DFT results

* a 4-layer stack of BN in Ab Bc Ca Bc stacking, sites lettered from the bottom, anions in capitals: optB86b-vdW (remark: not checked against measurements) distance between neighboring atomic planes at the interface of layers 1 and 2 from the bottom 3.259 Å, distance between neighboring atomic planes at the interface of layers 2 and 3 from the bottom 3.250 Å, distance between neighboring atomic planes at the interface of layers 3 and 4 from the bottom 3.258 Å
* isolated system of one neutral arsenic atom and one neutral platinum atom, lowest electronic state found, classical scattering by the repulsive part of the potential, by centre-of-mass energy: scalar-relativistic r²SCAN (remark: not checked against measurements) diffusion cross section at 100 eV 4.69 Å², diffusion cross section at 300 eV 3.12 Å², diffusion cross section at 1000 eV 1.77 Å², diffusion cross section at 3000 eV 0.984 Å²
* carbon (C) in Fd-3m, substitutional F dopant, charge +2, 1 unpaired electron: HSE06 (remark: from a small supercell, whose images affect the defect strongly) on-site force constant of F along the softest direction 7.6 eV/Å², on-site force constant of F along the intermediate principal axis 8.6 eV/Å², on-site spring constant k_max of fluorine in the direction of greatest stiffness 15.3 eV/Å²
* reduced-density amorphous InGaZnO4 (ρ = 5.53 g cm⁻³), O atom (bonded to 1 In and 2 Ga at 1.84 to 2.17 Å), defect-free, quenched sample 1: r²SCAN with semicore states (remark: such values missed their lab check; a learned potential made the glass) electric quadrupole coupling constant C_Q of the O-17 nucleus 4.45 MHz
* clean GaN(10-10) surface with an adsorbed Ir_2 cluster, unreacted with the surface: PBEsol (remark: the same calculation in r2SCAN+rVV10 missed its lab check) energy of the heaped or upright form less the flat-lying form 1.95 eV
* monoclinic HfO2 in P21/c, vacancy of O, on the O site with 4 Hf neighbours at a mean 2.20 Å, net spin 1 μB at charge +1 and 0 μB at charge 0, in a metastable form at charge +1: HSE06 + one-dimensional multiphonon theory (remark: other routes probably dominate; such values missed their lab check badly, and real capture can be far faster) direct multiphonon electron capture cross-section at room temperature, charge state +1 6.5e-17 cm², direct multiphonon electron capture cross-section at 150 K, charge state +1 2.7e-17 cm², direct multiphonon electron capture cross-section at 450 K, charge state +1 1.7e-16 cm², electron trapping coefficient at room temperature via direct multiphonon emission, trap charge state +1 prior to capture 6.1e-10 cm³/s, thermal activation energy of σn near 300 K, electron capture at q = +1 0.05 eV
* adsorbed CH3CH2CH on the Ni-terminated (100) surface of δ-Ni2Si (axis convention b < a < c): rev-vdW-DF2 (remark: this method missed its lab check) E_form using CH4 gas and H2 gas as references 2.04 eV
* nickel monosilicide (NiSi) in Pnma, MnP-type structure, axes b < a < c, in tension along [110], other stresses relaxed: r2SCAN lateral strain ε_lat parallel to [001] at 1% axial extension -0.3 %, lateral strain ε_lat parallel to [001] at 2.5% axial extension -0.6 %, lateral strain ε_lat parallel to [001] at 5% axial extension -1.0 %, lateral strain ε_lat parallel to [001] at 7.5% axial extension -1.5 %, lateral strain ε_lat parallel to [001] at 10% axial extension -2.2 %, lateral strain ε_lat parallel to [001] at 12.5% axial extension -2.9 %
* zinc-blende aluminum monophosphide, interstitial Ta: r²SCAN with HSE06 band edges (remark: a lower state may be missing) minimum stable charge q_min 0.00 e
* an O vacancy near the interface of monoclinic ZrO2(001) on amorphous SiO2, 1.5 Å into the monoclinic ZrO2 from interface 1, at a site bonded to 3 Zr: TASK (remark: one site in one model; shallow levels aren't counted; includes a wider rearrangement of the stack) favored charge state at EF = EV of monoclinic ZrO2 2 e, lowest-formation-energy charge state for EF at the conduction band edge of m-ZrO2 -1 e
* (110) face of bare molybdenum, ordered monolayer of the phosphonic acid C12H24F3O3P (R-PO(OH)2 → RPO3H* + ½ H2, R = 12,12,12-trifluorododecyl), 4.77 molecules per nm², 1 per cell: r²SCAN+rVV10 on rev-vdW-DF2 geometries (remark: not checked against measurements) ΔE_rxn per molecule (vs uncoated surface + gas, negative if favourable) -4.10 eV, φ (uncoated substrate) 4.76 eV
* anatase TiO2 with 1 Dy for Ti and 1 F for O in 8 formula units, lowest arrangement found, stress-free, space group Cm, the ideal anatase cell's axes a ≤ b: LDA (remark: not checked against measurements; the anatase cell is probably only metastable; includes local shifts around the defects) average a-axis polar displacement of titanium atoms 0.017 Å, average polar shift of Ti in the b direction 0.000 Å, average c-axis polar displacement of titanium atoms 0.056 Å
* the gas-phase dissociation SiH3CH2SiH2Me → CH3SiH2CH2SiH2 + H, parent molecule: 1,3-disilabutane: B2GP-PLYP-D3(BJ)//ωB97X-D3(BJ) (remark: not checked against measurements) 0 K bond dissociation energy 3.80 eV
* reaction Al(N(CH3)2)(Cp)* → Al(N(CH3)2)* + (Cp)* on Al-terminated RuAl(100): r²SCAN+rVV10//rev-vdW-DF2 (remark: the same calculation in rev-vdW-DF2 missed its lab check) intrinsic activation energy of the surface step, from the adsorbed reactant 0.64 eV
* the gas-phase protolysis Ir(acac)(CO)2 + HN(CH3)2 → Ir(N(CH3)2)(CO)2 + Hacac, Hacac: acetylacetone (enol), acac: acetylacetonate: ωB97M-V//ωB97X-D3(BJ) Eckart-barrier tunneling enhancement factor at the highest saddle point at 100 °C 1, Eckart-barrier tunneling enhancement factor at the highest saddle point at 200 °C 1, Eckart-barrier tunneling enhancement factor at the highest saddle point at 300 °C 1, Eckart-barrier tunneling enhancement factor at the highest saddle point at 400 °C 1
* V_O in amorphous In-Ga-Zn-O (In:Ga:Zn = 2:1:3 at. ratio), 162-atom sample no. 5: HSE06 (remark: a learned potential made the glass; not checked against measurements) long-range Em from the lowest-energy site in the +2 charge state 1.37 eV